First-principles data

DFT-r2SCAN gives SrZn3Sn2 [C2/m] a calculated band-gap energy of 0.00 eV.
r²SCAN+rVV10 gives Pb(HF)2(AsF6)2 [P-1] a NN H–F separation of 0.95 Å, a NN As–F separation of 1.70 Å and a NN Pb–F separation of 2.49 Å.
DFT-r2SCAN predicts that AsS3Y4 [Pm-3m] has a bulk modulus B of 94 GPa.
DFT-r2SCAN gives BCaPt2 [P6222] a bulk modulus B of 145 GPa.
DFT-r2SCAN gives gamma-Ir2Zn11 (remark: metallic, and in good metals electrons carry most of the heat) a bulk modulus divided by modulus of rigidity of 2.31, a longitudinal elastic wave velocity (v_l) of 4.41 km/s, a shear-wave speed c_s of 2.31 km/s, a mean sound velocity v_m of 2.58 km/s, a T_Debye of 318 K and a minimum lattice thermal conductivity of 0.86 W/mK.
DFT-r2SCAN predicts that Ag5Au6Sn [Immm] has a CIE L* of 88, a CIELAB red-green coordinate a* of 1, a CIELAB yellow-blue coordinate b* of 12 and a chroma in the CIE L*a*b* colour space of 12.
r²SCAN+rVV10 predicts that Sc2Se4Sn [C2/m] has a second-order elastic constant C44 of 25.5 GPa, a second-order elastic constant C55 of 26.3 GPa, a second-order elastic constant C66 of 28.3 GPa, a second-order elastic constant C15 of 3.4 GPa, a second-order elastic constant C25 of -2.4 GPa and a second-order elastic constant C35 of 0.7 GPa.
r²SCAN+rVV10 shifted to the HSE06 gap gives BiCaCl6K [P-31c] an optical absorption edge at 1 μm⁻¹ (direct transitions only) of 5.30 eV, a calculated absorption onset relative to the band gap of 0.09 eV, an optical absorption edge at 10 μm⁻¹ (direct transitions only) of 5.33 eV, an absorption coefficient at 589 nm from direct transitions of 0.00 per μm and a theoretical maximum power conversion efficiency of a 0.5 μm thick solar cell from direct absorption of 0.0 %.
DFT-r2SCAN gives Au2Pd6Si [Amm2] an ε_2^inter(3 eV) of 10 and an ε_2^inter(5 eV) of 5.3.
DFT-r2SCAN predicts that Ni2PdY3 [P4/mmm] has a CIE L* of 73, a CIELAB red-green coordinate a* of 3, a CIELAB yellow-blue coordinate b* of 5 and a chroma in the CIE L*a*b* colour space of 6.
DFT-r2SCAN predicts that B8CeEu [Cmmm] has a density of states at the Fermi energy of 0.31 per eV per atom.
DFT-r2SCAN predicts that La4MnSn8 [Pmm2] has a total magnetic moment per atom of 0.00 Bohr magnetons per atom.